amorphous InGaZnO4 (a-InGaZnO4), Zn atom (neighbours O at 1.89, 1.93, 2.02 and 2.20 Å; H at 1.75 Å; nearest metal Ga at 2.96 Å; 1.75 Å from the defect) at interstitial H (charge 0; as H on metal; nearest metals Zn at 1.8 Å, Zn at 2.3 Å, In at 3.2 Å, Ga at 3.2 Å and In at 3.3 Å)
functional: LAK on r2SCAN geometries
remark: a learned potential made the glass; the structure isn't a minimum in HSE06; this form is never the stable one in HSE06
atomic s spin population ρ_s in the PAW sphere: -0.016 electrons
p-orbital spin population in the atom's PAW sphere: 0.014 electrons
d component of the site-projected spin magnetisation (PAW sphere): 0.094 electrons

wurtzite BeO (space group P63mc), B on Be's site, charge +1
functional: DFT-PBEsol
B–O distance to the 4 nearest O neighbors: 1.51 angstrom
B–O stretching force constant for the 4 nearest O neighbors: 7.6 eV/Å²

interstitial H near the interface of amorphous HfO2 on amorphous InGaZn4O7, 0.5 Å into the amorphous InGaZn4O7 from interface 2, bonded to 1 O at charge +1, bonded to 2 Zn at charge -1
functional: DFT-r2SCAN
remark: one site in one model; one charge is only metastable; its depth differs with its charge; the same calculation in HSE06 missed its lab check
(+1/-1) charge transition level above the VBM of amorphous InGaZn4O7: 2.35 eV

monoclinic gallium sesquioxide, Cu_Ga, charge -1, spin 1/2, on the Ga site with 6 O at a mean 2.00 Å, about C1 symmetry, nucleus: Cu with 6 O at 1.95 to 2.25 Å, part of the defect and with the most spin
functional: DD-PBE0 on HSE06 geometries
remark: transition-metal guests' couplings missed their lab check; much of the isotropic part may be the PAW potential's error; the orbital term is left out, and may be large
⁶³Cu isotropic hyperfine constant: -224 MHz

reaction CH2BrI(g) + e⁻ → CH2I(g) + Br⁻(g)
functional: r2SCAN-D4//ωB97X-D3(BJ)
remark: not checked against measurements
thermodynamic threshold energy at 0 K: -0.72 eV

gas-phase fragmentation of the VOCl⁻ anion to VCl⁻ and atomic oxygen
functional: ωB97M-V//ωB97X-D3(BJ)
remark: not checked against measurements; unsure, as CCSD(T) disagrees
energy change on dissociation at 0 K: 6.84 eV

Pca2₁ Hf0.5Zr0.5O2 with 6.25% Te on the cation sites, stress-free, one Hf15Zr15Te2O64 SQS, homogeneous ferroelectric reversal, oxygen shifting across the cation planes via the Pbcm phase
functional: DFT-PBEsol
remark: the same calculation in r2SCAN+rVV10 missed its lab check; real films switch at far lower fields
E_c,int from the path's maximum slope, forward direction: 17.0 MV/cm
intrinsic coercive field from the maximum slope of the switching path, backward: 17.1 MV/cm

Al adatom on free-standing monolayer GaSe
functional: r2SCAN+rVV10 with spin–orbit coupling
remark: one charge is never the lowest in HSE06 (negative U); such values missed their lab check
charge-state transition level (+1/0) referenced to the VBM: 1.86 eV
charge-state transition level (+1/0) under the CBM: 0.71 eV
vacuum-referenced (+1/0) charge transition level: -4.20 eV
charge-state transition level (0/-1) referenced to the VBM: 1.96 eV
charge-state transition level (0/-1) under the CBM: 0.61 eV
vacuum-referenced (0/-1) charge transition level: -4.10 eV